DFT results

At the r²SCAN+rVV10 level, a bilayer of MoSSe (Se-Mo-S from the bottom) on MoSSe (S-Mo-Se from the bottom) with its upper layer shifted 5/12 of the cell's long diagonal from AbA AbA stacking (under a vertical pressure of 4 GPa, sites lettered from the bottom, anions in capitals, AbA BcB is at 1/3) (remark: not checked against measurements) shows a relative stacking enthalpy (AbA BcB set to zero) of 19.62 meV per unit cell, a distance from the top atomic plane of the lower layer to the bottom atomic plane of the upper layer of 2.998 Å and an out-of-plane potential difference (top minus bottom, in vacuum) of -50.3 mV. According to HSE06-D3(BJ) on r²SCAN+rVV10 geometries, a bilayer of WSSe (Se-W-S from the bottom) on WSSe (S-W-Se from the bottom) in AbA AbA stacking (under a vertical pressure of 4 GPa, sites lettered from the bottom, anions in capitals) (remark: not checked against measurements; sensitive to the layer spacing, which this method didn't relax) has a relative stacking enthalpy (AbA BcB set to zero) of 258.85 meV per unit cell.